Calculated properties

formula; symmetry; system; method; remark; formation energy [eV per atom]
GaB3N2Sb2; Pm; -; r²SCAN+rVV10; -; 0.3
mercury zinc selenide (Hg3Zn2Se5); No. 160; -; DFT-LDA; doubtful: it includes the strain energy of another functional's geometry; -0.3
Rb2CuPo2; Ibam; -; N12; doubtful: it includes the strain energy of another functional's geometry; -0.4
TiFePtNi intermetallic; No. 99; -; rSCAN; doubtful: it includes the strain energy of another functional's geometry; -0.4
lead cadmium beryllium selenide (Pb2CdBeSe4); No. 156; -; HSE06 hybrid DFT; -; -0.5
chromium arsenide (CrAs2); No. 34; -; r2SCAN meta-GGA; -; -0.3
Ti2FePd9; P4/mmm; -; DFT (PBEsol); -; -0.5
HfWO5; C2/m; Cm order with 86% unlike pairs; LAK; doubtful: it includes the strain energy of another functional's geometry; -3.0
SrAuBi; P-6m2; -; RPA@r²SCAN; -; -0.7
Mg2NiCu3 intermetallic; No. 166; -; DFT (PBEsol); -; -0.2
tungsten molybdenum tantalum selenide (WMo2TaSe8); No. 156; -; r²SCAN+D3(BJ); -; -0.8
FePd2Ni intermetallic; No. 10; -; HSE06 hybrid DFT; doubtful: it includes the strain energy of another functional's geometry; -0.2
HfZrFe4 intermetallic; No. 164; -; r2SCAN meta-GGA; -; -0.2
tantalum nickel germanide (TaNiGe); No. 189; -; OFR2; -; -0.4
Y3ZnGa2 intermetallic; No. 139; ordered I4/mmm structure with 67% unlike-atom pairs; DFT-LDA; doubtful: it includes the strain energy of another functional's geometry; -0.6
GaAlNSb; P3m1; -; DFT-LDA; -; 0.0
Ag2MgSiSeTe3; No. 8; -; HSE06 hybrid DFT; -; -0.4
Mg5Y3 intermetallic; No. 139; -; SOGGA11; -; -0.1
lanthanum platinum germanide (La3Pt2Ge2); No. 71; -; r²SCAN+rVV10; -; -1.1
Os8Al intermetallic; No. 139; -; optB88-vdW; doubtful: it includes the strain energy of another functional's geometry; 0.5
MnNi5Ga4 intermetallic; No. 123; -; r2SCAN meta-GGA; doubtful: it includes the strain energy of another functional's geometry; -0.3
Li2MgHgF6; P4/mmm; -; PET-MAD-S 1.6+D3(BJ) (machine-learned potential); -; -2.5
MgAu2SiTe4; No. 121; -; DFT-LDA; doubtful: it includes the strain energy of another functional's geometry; -0.2
strontium vanadium aluminum sulfide (SrVAlS4); No. 125; -; PET-OMat-S (machine-learned potential); -; -1.3